{"formula": "H₃CO–Si(NH)(O)–S–Si–H surface dimer under −1% strain", "xc": "PBE", "steric and strain contribution to the energy [eV per dimer]": 1.19, "ionisation energy [eV]": 3.90}
{"formula": "Br–Si(O)–Si–Br dimers at +1% strain", "xc": "PBE", "steric and strain contribution to the energy [eV per dimer]": 0.97, "ionisation energy [eV]": 5.43}
{"formula": "H–Si–O–Si(O)–CH₃ dimer under +1% strain", "xc": "PBE", "steric and strain contribution to the energy [eV per dimer]": 0.70}
{"formula": "H3C–Si–O–Si–H dimers at +1.5% strain", "xc": "PBE", "steric and strain contribution to the energy [eV per dimer]": 0.17, "ionisation energy [eV]": 4.32}
{"formula": "surface with H–Si(O)(O)–S–Si–OH dimers at an applied strain of −1%", "xc": "PBE", "steric and strain contribution to the energy [eV per dimer]": 0.85, "ionisation energy [eV]": 4.65}
{"formula": "H₂N–Si(NH)–Si–H surface dimer at −1% strain", "xc": "PBE", "steric and strain contribution to the energy [eV per dimer]": 1.09, "ionisation energy [eV]": 3.21}
{"formula": "Br–Si–NH–Si–H dimers at +0.5% strain", "xc": "PBE", "steric and strain contribution to the energy [eV per dimer]": 0.16, "ionisation energy [eV]": 4.62}
{"formula": "H3C–Si(NH)–O–Si(O)–OCH3 dimers at +1.5% strain", "xc": "PBE", "steric and strain contribution to the energy [eV per dimer]": 1.24, "ionisation energy [eV]": 3.68}
{"formula": "H₂N-Si-CH₂-Si-OCH₃ dimer configuration (strain ε = −1%)", "xc": "PBE", "steric and strain contribution to the energy [eV per dimer]": 0.69, "ionisation energy [eV]": 3.40}
{"formula": "surface of H₂N–Si–Si–CN dimers strained by −1%", "xc": "PBE", "steric and strain contribution to the energy [eV per dimer]": -0.06, "ionisation energy [eV]": 5.78}
{"formula": "Cl–Si(O)–Si–H dimer at a strain of +0.5%", "xc": "PBE", "steric and strain contribution to the energy [eV per dimer]": 0.94, "ionisation energy [eV]": 5.38}
{"formula": "Si–Si(O) dimer terminated by H₃CO– (left) and –Br (right) at a strain of +1.5%", "xc": "PBE", "steric and strain contribution to the energy [eV per dimer]": 0.95}